Computed values

| crystal | symmetry | case | theory | result | experiment |
|---|---|---|---|---|---|
| SrCrO3 | Pm-3m | - | r2SCAN+U | largest local moment 1.62 Bohr magnetons; J_s 0.00 T; min(E_non-FM) − E_FM -83.3 meV per magnetic atom | SrCrO3 (tetragonal perovskite, P4/mmm): ordered moment = 0.8 μB (for Cr, minority tetragonal phase) |
| MnInGaO4 | R3m | - | r2SCAN+U+rVV10 | calculated energy gap 0.74 eV | - |
| Sn2P2S6 | C2/c | - | r2SCAN+rVV10 | ΔE_f -0.41 eV per atom | - |
| CrTiTaO6 | Cm | - | r2SCAN meta-GGA | ΔE_f -2.99 eV per atom | - |
| RbTaF6 | P63/mmc | - | DFT (PBE) | crystallographic density D_x 2.90 g cm⁻³; energy relative to the most stable decomposition products -69 meV per atom; crystal binding energy relative to isolated atoms 5.27 eV per atom | - |
| SrCa2Zr2O7 | Cmc21 | compare: mixture | DFT (PBE) | band-gap energy calculated with the Perdew–Burke–Ernzerhof functional 3.85 eV | - |
| CuCoMnF6 | Pc | - | r2SCAN+U | cell volume per atom 12.0 Å3/atom | - |
| Hf3TeSe2S3 | Cm | - | r2SCAN+rVV10 | cell volume per atom 25.9 Å3/atom | - |
| Os2VAl | Fm-3m | - | r2SCAN meta-GGA | calculated energy gap 0.00 eV | - |
| Hg3GeO2F6 | P-3m1 | - | HSE06 hybrid DFT | calculated energy gap 3.57 eV | - |
| TiP-type HfAs | - | - | r2SCAN meta-GGA | cell volume per atom 19.8 Å3/atom | - |
| FeTi(BO3)2 | P-3 | - | r2SCAN+U | cell volume per atom 11.1 Å3/atom | - |
| MgIr2Be2 | I4/mmm | - | r2SCAN meta-GGA | ΔE_f -0.36 eV per atom | - |
| SrMo2O4 | I41/amd | - | r2SCAN+U | cell volume per atom 14.5 Å3/atom | - |
| AgMn2FeS4 | I-42m | - | HSE06 hybrid DFT | ΔE_f -0.86 eV per atom | - |
| W2Co3Si | P63/mmc | - | DFT (PBE) | net magnetic moment μ 0.00 μB/atom | - |
| HfMoSb4 | Cm | - | r2SCAN meta-GGA | net magnetic moment μ 0.00 μB/atom | - |
| GeOS | R-3 | - | r2SCAN meta-GGA | crystallographic density D_x 3.27 g cm⁻³; energy relative to the most stable decomposition products 72 meV per atom; crystal binding energy relative to isolated atoms 4.26 eV per atom | - |
| NaHfTaWO8 | I-4 | - | DD-r2SCANH with spin-orbit coupling | calculated energy gap 5.76 eV | - |
| K2VO2(AsO4) | P1 | - | G0W0 from r2SCAN | calculated E_g,dir − E_g (G0W0, no excitonic effects) 0.01 eV | - |
| CaBi2I4 | P21/m | - | r2SCAN+rVV10 | cell volume per atom 41.3 Å3/atom | - |
| NaMnO2 | I41/amd | - | r2SCAN+U | crystallographic density D_x 4.39 g cm⁻³; energy relative to the most stable decomposition products 120 meV per atom; N(E_F) 0.06 per eV per atom | NaMnO2 (β, Pmmn): density = 4.2 g/cm³ |
| K4Ta3O8(OH)2 | Amm2 | - | r2SCAN meta-GGA | cell volume per atom 12.1 Å3/atom | - |
| CuAlP2S6 | P-31c | - | r2SCAN+rVV10 | cell volume per atom 19.1 Å3/atom | - |
| Mg(OH)2·H2O | Cc | - | r2SCAN+D3 | net magnetic moment μ 0.00 μB/atom | - |
| ThV2O6 | C2/m | - | r2SCAN meta-GGA | calculated min. direct gap 0.94 eV | - |
| AlOF | P-3 | - | DFT (PBE) | ΔE_f -3.17 eV per atom | - |
| MnTe | Cm | - | r2SCAN meta-GGA | largest local moment 4.37 Bohr magnetons; J_s 0.00 T; min(E_non-FM) − E_FM -116.1 meV per magnetic atom | MnTe (NiAs type, P63/mmc): ordered moment = 5 μB (for Mn) |
| CuFeO(SO4) | C2/c | - | r2SCAN+U | crystallographic density D_x 4.28 g cm⁻³ | - |
| Li2Mn2O3 | I4/mmm | - | r2SCAN meta-GGA | calculated energy gap 0.00 eV | - |
| chalcopyrite CuInS2 | I-42d | - | r2SCAN+rVV10 | rigidity modulus 26 GPa; modulus of elasticity 71 GPa | - |
| W2HI5 | Amm2 | - | r2SCAN+U+rVV10 | largest local moment 1.10 Bohr magnetons; J_s 0.00 T; min(E_non-FM) − E_FM -446.5 meV per magnetic atom | - |